DFT results

Q: What does rev-vdW-DF2 give for Mn in place of one Ru atom 0.8 Å below the stepped Ru(10-15) surface (remark: its moment differs between functionals, so its structure may too)?
A: The Δm<sub>tot</sub> of the slab is 2.1 μ_B.